First-principles data

Al$_{5}$NP$_{2}$As$_{2}$ in R3m was studied in PET-MAD-S 1.6 (machine-learned potential), where its C$_{44}$ equals 42.02 GPa.
Within DFT-LDA, fluorite-type PtSn2 in Fm-3m is found to have a C$_{44}$ of 23.32 GPa.
Within PET-OMAD-S (machine-learned potential), ScAlBi$_{2}$ in R-3m is found to have a C$_{44}$ of 37.57 GPa, a ν (Hill average) of 0.333, a longitudinal sound velocity v$_{l}$ (polycrystalline) of 3.314 km/s, a v$_{t}$ (polycrystal) of 1.659 km/s and a Debye temperature Θ$_{D}$ from the average sound velocity of 187.2 K.
Within MACE-MPA-0 (machine-learned potential), Sc$_{2}$InGaO$_{6}$ in R3 is found to have a C$_{44}$ of 70.76 GPa, a ν (Hill average) of 0.309, a longitudinal sound velocity v$_{l}$ (polycrystalline) of 7.109 km/s, a v$_{t}$ (polycrystal) of 3.734 km/s and a Debye temperature Θ$_{D}$ from the average sound velocity of 545.9 K.
Zn$_{2}$SnGeO$_{6}$ in R3 was studied in SevenNet-l3i5 (machine-learned potential), where its C$_{44}$ equals 71.92 GPa, its ν (Hill average) equals 0.307, its longitudinal sound velocity v$_{l}$ (polycrystalline) equals 6.665 km/s, its v$_{t}$ (polycrystal) equals 3.517 km/s and its Debye temperature Θ$_{D}$ from the average sound velocity equals 528.7 K.
Within EAM (force field), ZrTa in P-3m1 (remark: doubtful: it relaxed to a cell whose proportions differ from the given one's by over 8%) is found to have a C$_{44}$ of 25.60 GPa and a ν (Hill average) of 0.420.
Cu3Au-type Ni$_{3}$Pt was studied in AM05, where its C$_{44}$ equals 147.0 GPa and its largest single-site spin moment (m$_{max}$) equals 0.666 μB.
Eu$_{2}$ZnAl$_{3}$ in R-3m was studied in MACE-MPA-0 (machine-learned potential), where its C$_{44}$ equals 45.39 GPa, its ν (Hill average) equals 0.160, its longitudinal sound velocity v$_{l}$ (polycrystalline) equals 4.415 km/s, its v$_{t}$ (polycrystal) equals 2.809 km/s and its Debye temperature Θ$_{D}$ from the average sound velocity equals 329.7 K.